Calculated properties

RbMgInAs2 [C2/m]; r²SCAN+rVV10; effective mass of holes in the b direction: 0.62 mₑ; valence-band hole effective mass at an angle of 10° to a: 0.66 mₑ; hole eff. mass (10° from ab-plane normal): 3.7 mₑ